crystal, symmetry, theory, magnitude of the Cu spin magnetic moment with spin-orbit coupling [Bohr magnetons], magnitude of the O spin magnetic moment with spin-orbit coupling [Bohr magnetons]
Na3Cu2SbO6, C2/m, r2SCAN, 0.66, 0.10